cubic Al3Zr in Pm-3m, randomly distributed Al_Zr substitutional defects, mean over directions with stationary atoms, defect-to-lattice-site ratio 5.8:100, or 23% of the zirconium positions | PBEsol + Kubo-Greenwood (remark: not checked against measurements) | residual resistivity: 60.0 μΩ cm | residual resistivity per defect concentration: 10 μΩ cm per % of sites
cubic CoSi in P2_13, randomly distributed C interstitials, concentration of 6.2 per 100 host sites, no thermal vibrations, isotropic average | PBEsol + Kubo-Greenwood (remark: not checked against measurements; unreliable and perhaps mostly an artifact, as the method gives even the perfect crystal a sizable resistivity; the host has few or slow carriers, so it may be off severalfold; the interstitials may not be on their most stable site; another site could change it twofold or more; a cell changed shape, which a film might not allow; not fully relaxed) | residual resistivity: 368 μΩ cm | residual resistivity per defect concentration: 59 μΩ cm per % of sites
tetragonal Pt2Si in I4/mmm, disorder due to antisite defects, S_LRO = 0.75, versus 1 for the ordered crystal and 0 for random site occupancy, static ions, orientational average | PBEsol + Kubo-Greenwood (remark: not checked against measurements; spin-orbit coupling, which is left out, would probably raise it; even the perfect host changes shape in PBEsol, so it may not keep this structure; the lattice partly rebuilt itself on relaxing; a cell changed shape, which a film might not allow) | residual resistivity: 112 μΩ cm
cubic Al in Fm-3m, randomly distributed P_Al substitutional defects, concentration of 5.8 per 100 host sites, no thermal vibrations, isotropic average | PBEsol + Kubo-Greenwood (remark: not checked against measurements) | residual resistivity: 11.6 μΩ cm | residual resistivity per defect concentration: 2.0 μΩ cm per % of sites
Ir65Al35 in the amorphous state, rapidly cooled from the melt, vibrations excluded | r2SCAN + Kubo-Greenwood on PBEsol geometries (remark: this method missed its lab check on glasses; a learned potential made the glass) | residual resistivity: 176 μΩ cm
TiN in Fm-3m, randomly placed Al atoms on Ti sites, 5.8 per 100 lattice sites, or 12% of the Ti sites, atoms at rest, averaged over directions | LDA + Kubo-Greenwood on PBEsol geometries (remark: not checked against measurements) | residual resistivity: 26.5 μΩ cm | residual resistivity per defect concentration: 4.6 μΩ cm per % of sites
cubic Al3Sc in Pm-3m, randomly distributed Al_Sc substitutional defects, mean over directions with stationary atoms, defect-to-lattice-site ratio 12.0:100, or 48% of the scandium positions | LDA + Kubo-Greenwood on PBEsol geometries (remark: not checked against measurements) | residual resistivity: 43.6 μΩ cm | residual resistivity per defect concentration: 3.6 μΩ cm per % of sites
cubic Cu in Fm-3m, randomly distributed H interstitials, concentration of 2.9 per 100 host sites, no thermal vibrations, isotropic average | r2SCAN + Kubo-Greenwood on PBEsol geometries (remark: not checked against measurements) | residual resistivity: 3.9 μΩ cm | residual resistivity per defect concentration: 1.4 μΩ cm per % of sites
Ti in P63/mmc, randomly placed P atoms on Ti sites, 12.0 per 100 lattice sites, atoms at rest, averaged over directions | PBEsol + Kubo-Greenwood (remark: not checked against measurements; the lattice partly rebuilt itself on relaxing; a cell changed shape, which a film might not allow) | residual resistivity: 163 μΩ cm | residual resistivity per defect concentration: 14 μΩ cm per % of sites
cubic W in Im-3m, randomly distributed N interstitials, concentration of 6.0 per 100 host sites, no thermal vibrations, isotropic average | PBEsol + Kubo-Greenwood (remark: not checked against measurements; spin-orbit coupling, which is left out, would probably raise it) | residual resistivity: 41.4 μΩ cm | residual resistivity per defect concentration: 6.9 μΩ cm per % of sites
hexagonal Ru in P6_3/mmc, randomly distributed C interstitials, concentration of 3.1 per 100 host sites, no thermal vibrations, isotropic average | r2SCAN + Kubo-Greenwood on PBEsol geometries (remark: not checked against measurements) | residual resistivity: 9.7 μΩ cm | residual resistivity per defect concentration: 3.1 μΩ cm per % of sites
Mo65C35 in the amorphous state, rapidly cooled from the melt, vibrations excluded | PBEsol + Kubo-Greenwood (remark: the same calculation in r2SCAN missed its lab check on glasses; some light atoms bonded to each other; a learned potential made the glass) | residual resistivity: 135 μΩ cm
cubic NiSi2 in Fm-3m, randomly distributed H interstitials, concentration of 12.1 per 100 host sites, no thermal vibrations, isotropic average | LDA + Kubo-Greenwood on PBEsol geometries (remark: not checked against measurements; over 15% unsure, as the sampled cells differ; many defects may have changed form on relaxing; not fully relaxed) | residual resistivity: 38.7 μΩ cm | residual resistivity per defect concentration: 3.2 μΩ cm per % of sites
Al3Nb in I4/mmm, randomly placed Al atoms on Nb sites, D022 structure, 12.0 per 100 lattice sites, or 48% of the Nb sites, atoms at rest, averaged over directions | LDA + Kubo-Greenwood on PBEsol geometries (remark: not checked against measurements; unreliable and perhaps mostly an artifact, as the method gives even the perfect crystal a sizable resistivity; the host has few or slow carriers, so it may be off severalfold; a cell changed shape, which a film might not allow) | residual resistivity: 116 μΩ cm | residual resistivity per defect concentration: 9.7 μΩ cm per % of sites
tetragonal TiAl in P4/mmm, randomly distributed Ti vacancies, mean over directions with stationary atoms, defect-to-lattice-site ratio 5.9:100, or 12% of the titanium positions | LDA + Kubo-Greenwood on PBEsol geometries (remark: not checked against measurements; a cell changed shape, which a film might not allow) | residual resistivity: 86.9 μΩ cm | residual resistivity per defect concentration: 15 μΩ cm per % of sites
CuAl in the amorphous state, rapidly cooled from the melt, vibrations excluded | r2SCAN + Kubo-Greenwood on PBEsol geometries (remark: this method missed its lab check on glasses; a learned potential made the glass) | residual resistivity: 73.6 μΩ cm
cubic TaC in Fm-3m, randomly distributed C vacancies, mean over directions with stationary atoms, defect-to-lattice-site ratio 2.9:100, or 6% of the carbon positions | LDA + Kubo-Greenwood on PBEsol geometries (remark: not checked against measurements) | residual resistivity: 42.7 μΩ cm | residual resistivity per defect concentration: 15 μΩ cm per % of sites
tetragonal CuAl2 in I4/mcm, randomly distributed Al_Cu substitutional defects, mean over directions with stationary atoms, defect-to-lattice-site ratio 11.9:100, or 36% of the copper positions | PBEsol + Kubo-Greenwood (remark: not checked against measurements; the extrapolation to zero broadening is over 20% unsure) | residual resistivity: 9.8 μΩ cm | residual resistivity per defect concentration: 0.82 μΩ cm per % of sites
cubic IrAl in Pm-3m, randomly distributed N interstitials, 2.8 per 100 lattice sites, initial site selected by a machine-learning potential, static lattice, directionally averaged | r2SCAN + Kubo-Greenwood on PBEsol geometries (remark: not checked against measurements; the extrapolation to zero broadening is over 20% unsure; spin-orbit coupling, which is left out, would probably raise it; the interstitials may not be on their most stable site; another site could change it twofold or more; many interstitials left their starting site) | residual resistivity: 65.5 μΩ cm | residual resistivity per defect concentration: 23 μΩ cm per % of sites
hexagonal TaSi2 in P6_222, randomly distributed O interstitials, concentration of 12.2 per 100 host sites, no thermal vibrations, isotropic average | LDA + Kubo-Greenwood on PBEsol geometries (remark: not checked against measurements; the interstitials may not be on their most stable site; another site could change it twofold or more) | residual resistivity: 257 μΩ cm | residual resistivity per defect concentration: 21 μΩ cm per % of sites
orthorhombic NiSi in Pnma, randomly distributed B_Si substitutional defects, mean over directions with stationary atoms, defect-to-lattice-site ratio 12.0:100, or 24% of the silicon positions | PBEsol + Kubo-Greenwood (remark: not checked against measurements; the extrapolation to zero broadening is over 20% unsure; a cell changed shape, which a film might not allow) | residual resistivity: 26.3 μΩ cm | residual resistivity per defect concentration: 2.2 μΩ cm per % of sites
Pd2Si in P-62m, randomly placed Pd atoms on Si sites, 5.8 per 100 lattice sites, or 17% of the Si sites, atoms at rest, averaged over directions | r2SCAN + Kubo-Greenwood on PBEsol geometries (remark: not checked against measurements; part may come from the host's own distortion; many defects may have changed form on relaxing) | residual resistivity: 80.0 μΩ cm | residual resistivity per defect concentration: 14 μΩ cm per % of sites
cubic Ir in Fm-3m, randomly distributed B interstitials, concentration of 5.8 per 100 host sites, no thermal vibrations, isotropic average | r2SCAN + Kubo-Greenwood on PBEsol geometries (remark: not checked against measurements; spin-orbit coupling, which is left out, would probably raise it) | residual resistivity: 10.6 μΩ cm | residual resistivity per defect concentration: 1.8 μΩ cm per % of sites
TiSi2 in Fddd, randomly placed Ti atoms on Si sites, 11.9 per 100 lattice sites, or 18% of the Si sites, atoms at rest, averaged over directions | LDA + Kubo-Greenwood on PBEsol geometries (remark: not checked against measurements; a cell changed shape, which a film might not allow) | residual resistivity: 167 μΩ cm | residual resistivity per defect concentration: 14 μΩ cm per % of sites
cubic Mo3Al in Pm-3n, randomly distributed Al vacancies, mean over directions with stationary atoms, defect-to-lattice-site ratio 6.2:100, or 25% of the aluminum positions | r2SCAN + Kubo-Greenwood on PBEsol geometries (remark: not checked against measurements) | residual resistivity: 80.4 μΩ cm | residual resistivity per defect concentration: 13 μΩ cm per % of sites
cubic Cr3Si in Pm-3n, randomly distributed Si vacancies, mean over directions with stationary atoms, defect-to-lattice-site ratio 6.2:100, or 25% of the silicon positions | PBEsol + Kubo-Greenwood (remark: not checked against measurements; the extrapolation to zero broadening is over 20% unsure) | residual resistivity: 49.9 μΩ cm | residual resistivity per defect concentration: 8.0 μΩ cm per % of sites
Hf2Si in the amorphous state, rapidly cooled from the melt, vibrations excluded | PBEsol + Kubo-Greenwood (remark: the same calculation in r2SCAN missed its lab check on glasses; not fully relaxed; a learned potential made the glass) | residual resistivity: 191 μΩ cm
W80P20 in the amorphous state, rapidly cooled from the melt, vibrations excluded | LDA + Kubo-Greenwood on PBEsol geometries (remark: the same calculation in r2SCAN missed its lab check on glasses; a learned potential made the glass) | residual resistivity: 141 μΩ cm
orthorhombic HfAl in Cmcm, disorder due to antisite defects, S_LRO = 0.75, versus 1 for the ordered crystal and 0 for random site occupancy, static ions, orientational average | LDA + Kubo-Greenwood on PBEsol geometries (remark: not checked against measurements; a cell changed shape, which a film might not allow) | residual resistivity: 154 μΩ cm
Os2Al3 in I4/mmm, antisite disorder, long-range order parameter 0.75, where 1 is ordered and 0 random, begun with parallel moments, atoms at rest, averaged over directions, two spin channels in parallel | PBEsol + Kubo-Greenwood (remark: not checked against measurements; spin mixing could raise it; the true value may be far higher, owing to localization; spin-orbit coupling, which is left out, would probably raise it) | residual resistivity: 350 μΩ cm
hexagonal NbSi2 in P6_222, randomly distributed Si_Nb substitutional defects, mean over directions with stationary atoms, defect-to-lattice-site ratio 12.2:100, or 37% of the niobium positions | r2SCAN + Kubo-Greenwood on PBEsol geometries (remark: not checked against measurements; the lattice partly rebuilt itself on relaxing) | residual resistivity: 190 μΩ cm | residual resistivity per defect concentration: 16 μΩ cm per % of sites
orthorhombic Al3Ni in Pnma, randomly distributed Ni_Al substitutional defects, mean over directions with stationary atoms, defect-to-lattice-site ratio 6.2:100, or 8% of the aluminum positions | PBEsol + Kubo-Greenwood (remark: not checked against measurements; the lattice partly rebuilt itself on relaxing; a cell changed shape, which a film might not allow) | residual resistivity: 59.5 μΩ cm | residual resistivity per defect concentration: 9.5 μΩ cm per % of sites